{"formula": "Ti₃Mo₂Ir", "sg": "Cmmm, orthorhombic", "xc": "r²SCAN", "electron occupation of the 3d subshell per titanium atom": 2.8, "occupied Ti 3d band center relative to the Fermi level [eV]": -1.76, "electron occupation of the 4d subshell per molybdenum atom": 5.5, "occupied Mo 4d band center relative to the Fermi level [eV]": -1.73, "electron occupation of the 5d subshell per iridium atom": 7.9, "occupied Ir 5d band center relative to the Fermi level [eV]": -3.37}
{"formula": "Pa₂N₂Po", "sg": "I4/mmm, tetragonal", "xc": "r²SCAN", "electron occupation of the 6d subshell per protactinium atom": 1.9, "occupied Pa 6d band center relative to the Fermi level [eV]": -4.57, "electron occupation of the 5f subshell per protactinium atom": 1.7, "occupied Pa 5f band center relative to the Fermi level [eV]": -2.05, "electron occupation of the 2p subshell per nitrogen atom": 3.7, "occupied N 2p band center relative to the Fermi level [eV]": -4.50}
{"formula": "C₁₁H₉ClO₄", "sg": "P2₁, monoclinic", "xc": "r2SCAN+rVV10", "electron occupation of the 3p subshell per chlorine atom": 5.0, "chlorine 3p band centre (filled states only, valence band top at zero) [eV]": -3.84}
{"formula": "Sc₂CoNi₃Si₄", "sg": "P4̄m2, tetragonal", "xc": "r²SCAN", "electron occupation of the 3d subshell per scandium atom": 1.9, "occupied Sc 3d band center relative to the Fermi level [eV]": -2.33, "electron occupation of the 3d subshell per cobalt atom": 8.0, "occupied Co 3d band center relative to the Fermi level [eV]": -2.11, "electron occupation of the 3d subshell per nickel atom": 8.9, "occupied Ni 3d band center relative to the Fermi level [eV]": -2.73}
{"formula": "Na2CuAuTe2", "sg": "P-6m2", "xc": "r2SCAN+rVV10", "electron occupation of the 3d subshell per copper atom": 9.9, "occupied Cu 3d band center relative to the Fermi level [eV]": -2.68, "electron occupation of the 5d subshell per gold atom": 9.7, "occupied Au 5d band center relative to the Fermi level [eV]": -4.95, "electron occupation of the 5s subshell per tellurium atom": 1.8, "occupied Te 5s band center relative to the Fermi level [eV]": -12.17}
{"formula": "Y6P5F", "sg": "C2/m", "xc": "r²SCAN", "electron occupation of the 4d subshell per yttrium atom": 2.0, "occupied Y 4d band center relative to the Fermi level [eV]": -3.54, "electron occupation of the 3p subshell per phosphorus atom": 4.0, "occupied P 3p band center relative to the Fermi level [eV]": -3.22, "electron occupation of the 2p subshell per fluorine atom": 5.6, "occupied F 2p band center relative to the Fermi level [eV]": -7.27}
{"formula": "C4H2O4N2", "sg": "P21/c", "xc": "r2SCAN+rVV10", "electron occupation of the 2p subshell per nitrogen atom": 3.7, "nitrogen 2p band centre (filled states only, valence band top at zero) [eV]": -5.74}
{"formula": "La₂Ni₄In₃", "sg": "Cmce, orthorhombic", "xc": "r²SCAN", "electron occupation of the 5s subshell per indium atom": 1.1, "occupied In 5s band center relative to the Fermi level [eV]": -6.01, "electron occupation of the 5p subshell per indium atom": 2.3, "occupied In 5p band center relative to the Fermi level [eV]": -2.70}
{"formula": "CuSn(SO₄)₂", "sg": "P1̄, triclinic", "xc": "r2SCAN+U", "electron occupation of the 3d subshell per copper atom": 9.2, "copper 3d band centre (filled states only, valence band top at zero) [eV]": -3.19, "electron occupation of the 5s subshell per tin atom": 2.0, "tin 5s band centre (filled states only, valence band top at zero) [eV]": -3.45, "electron occupation of the 5p subshell per tin atom": 0.8, "tin 5p band centre (filled states only, valence band top at zero) [eV]": -3.81}
{"formula": "CrZn₂Al₈", "sg": "C2/m, monoclinic", "xc": "r²SCAN", "electron occupation of the 3d subshell per chromium atom": 5.2, "occupied Cr 3d band center relative to the Fermi level [eV]": -2.11, "electron occupation of the 3d subshell per zinc atom": 9.9, "occupied Zn 3d band center relative to the Fermi level [eV]": -7.95, "electron occupation of the 3p subshell per aluminum atom": 2.3, "occupied Al 3p band center relative to the Fermi level [eV]": -4.39}
{"formula": "Nb₂CSe₂", "sg": "R3̄m, rhombohedral", "xc": "r2SCAN+rVV10", "electron occupation of the 4d subshell per niobium atom": 4.0, "electron occupation of the 2p subshell per carbon atom": 3.2, "occupied C 2p band center relative to the Fermi level [eV]": -4.52, "electron occupation of the 4p subshell per selenium atom": 4.3, "occupied Se 4p band center relative to the Fermi level [eV]": -3.26}
{"formula": "Zr₃NiIr₂Zn₂Al", "sg": "Amm2, orthorhombic", "xc": "r²SCAN", "electron occupation of the 4d subshell per zirconium atom": 3.2, "occupied Zr 4d band center relative to the Fermi level [eV]": -2.61, "electron occupation of the 3d subshell per nickel atom": 9.0, "occupied Ni 3d band center relative to the Fermi level [eV]": -1.94, "electron occupation of the 5d subshell per iridium atom": 8.0, "occupied Ir 5d band center relative to the Fermi level [eV]": -3.16}
{"formula": "C4H10N2O10Zn", "sg": "C2/c", "xc": "r2SCAN+rVV10", "electron occupation of the 2p subshell per nitrogen atom": 1.8, "nitrogen 2p band centre (filled states only, valence band top at zero) [eV]": -7.82, "electron occupation of the 1s subshell per hydrogen atom": 0.6, "hydrogen 1s band centre (filled states only, valence band top at zero) [eV]": -5.26, "electron occupation of the 3d subshell per zinc atom": 10, "zinc 3d band centre (filled states only, valence band top at zero) [eV]": -4.02}
{"formula": "Pu₂Rh₃Al", "sg": "R3̄m, rhombohedral", "xc": "r²SCAN", "electron occupation of the 6d subshell per plutonium atom": 2.4, "occupied Pu 6d band center relative to the Fermi level [eV]": -2.85, "electron occupation of the 5f subshell per plutonium atom": 5.3, "occupied Pu 5f band center relative to the Fermi level [eV]": -1.25, "electron occupation of the 4d subshell per rhodium atom": 8.3, "occupied Rh 4d band center relative to the Fermi level [eV]": -2.68}
{"formula": "Ca₂ScRh₄As₃", "sg": "P4̄m2, tetragonal", "xc": "r²SCAN", "electron occupation of the 3d subshell per scandium atom": 1.9, "occupied Sc 3d band center relative to the Fermi level [eV]": -2.59, "electron occupation of the 4d subshell per rhodium atom": 8.4, "occupied Rh 4d band center relative to the Fermi level [eV]": -2.75, "electron occupation of the 4s subshell per arsenic atom": 1.6, "occupied As 4s band center relative to the Fermi level [eV]": -12.03}
{"formula": "LaCuAu2", "sg": "C2/c", "xc": "r²SCAN", "electron occupation of the 5d subshell per gold atom": 9.6, "occupied Au 5d band center relative to the Fermi level [eV]": -4.74}